Simulation summary

According to r2SCAN, PtSnSb [P2/m] has a ρλ along the worst axis of 18.1 ×10⁻¹⁶ Ω m².